Simulation summary

When Ba4MgTe5 [R-3m, #166] is calculated with optB88-vdW (remark: doubtful: it includes the strain energy of another functional's geometry), the formation energy is -1.65 eV per atom. When Hf2Zr3NbN6 [P-62m, #189] is calculated with SevenNet-l3i5 (machine-learned potential), the formation energy is -1.61 eV per atom. When Ta2W [I4/mmm, #139] is calculated with HSE06 hybrid DFT (remark: doubtful: it includes the strain energy of another functional's geometry), the formation energy is -0.09 eV per atom. We ran r2SCAN meta-GGA on LiYSSe [R3m, #160] and found that its formation energy is -2.06 eV per atom. We ran PET-OMat-S (machine-learned potential) on VCo2 [Immm] and found that its formation energy is -0.07 eV per atom. When Ba2CdIn [Fm-3m, #225] is calculated with GGA-PBEsol, the formation energy is -0.38 eV per atom. We ran PET-OMat-S (machine-learned potential) on Sn2CP4 [Aea2, #41] and found that its formation energy is 0.38 eV per atom. When SnGe3Se4 [P3m1] is calculated with PET-OMat-S (machine-learned potential) (remark: doubtful: it includes the strain energy of another functional's geometry), the formation energy is -0.24 eV per atom. When Bi4S4I3Cl [P3m1, #156] is calculated with r²SCAN+D3(BJ), the formation energy is -0.66 eV per atom. When Mg3Y3RhSi2 [P-62m, #189] is calculated with optB86b-vdW, the formation energy is -0.67 eV per atom. When TaCu6Al [P4/mmm, #123] is calculated with GGA-PBEsol, the formation energy is 0.03 eV per atom. We ran r2SCAN meta-GGA on Mg3BeN2O [P4/mmm, #123] and found that its formation energy is -1.55 eV per atom. We ran r2SCAN meta-GGA on Sn7Pb [P-43m, #215] and found that its formation energy is 0.03 eV per atom. We ran r2SCAN meta-GGA on Pb2LaTaO6 [R-3, #148] and found that its formation energy is -2.52 eV per atom. We ran GGA-PBEsol on Sr3OS2 [P-3m1, #164] and found that its formation energy is -2.31 eV per atom. When ZrTiSi [P-62m, #189] is calculated with GGA-PBEsol, the formation energy is -0.86 eV per atom. We ran r²SCAN+rVV10 on Fr2Mn2BrCl5 [Amm2, #38] (remark: not the ground state) and found that its formation energy is -1.97 eV per atom. When Mg2Cd2SeS3 [Pmm2, #25] is calculated with PET-OMat-S (machine-learned potential), the formation energy is -0.91 eV per atom. We ran optB86b-vdW on BiInTe3 [P2_1/m, #11] (remark: doubtful: it includes the strain energy of another functional's geometry) and found that its formation energy is -0.21 eV per atom. When BAl6N6As [R3m, #160] is calculated with GGA-PBEsol, the formation energy is -1.01 eV per atom. When MgCdZn3Se5 [R3m, #160] is calculated with r2SCAN meta-GGA, the formation energy is -0.93 eV per atom. When Cd4SSeTe2 [I-42m] is calculated with r²SCAN+D3(BJ)-ATM, the formation energy is -0.64 eV per atom. We ran AM05 on BeCd2Te3 [P3m1, #156] (remark: doubtful: it includes the strain energy of another functional's geometry) and found that its formation energy is -0.30 eV per atom. When AgScSnO4 [I-4, #82] is calculated with HSE06 hybrid DFT, the formation energy is -1.85 eV per atom.